Simulation summary

ordered ZnSi0.5Ge0.5Se3 (space group R3, No. 146) by r2SCAN+rVV10 (remark: doubtful: it includes the strain energy of another functional's geometry) → energy relative to the composition-weighted average of ZnGeSe3 and ZnSiSe3 in their R-3 forms 0.812 meV/atom